First-principles data

r²SCAN+rVV10//rev-vdW-DF2 run on surface reaction SiCl_ads + H_ads → HCl_ads + Si_ads on Mo(321) (remark: the same calculation in rev-vdW-DF2 missed its lab check; the barrier may be far too high, as the path may not begin at the reactant's lowest pose; probably too high; only an estimate, as no saddle converged) finished: reaction barrier referenced to the separately adsorbed reactants = 1.83 eV
RPBE//rev-vdW-DF2 run on reaction Ru(Me-amd)2(CO)2* + H* → Ru(Me-amd)(CO)2* + HMe-amd* on Ru(10-15), HMe-amd: N,N'-dimethylacetamidine, Me-amd: N,N'-dimethylacetamidinate (remark: a lower path, on which other bonds change too, may exist; only an estimate, as no saddle converged; further bonds break past the saddle) finished: reaction barrier referenced to the separately adsorbed reactants = 1.06 eV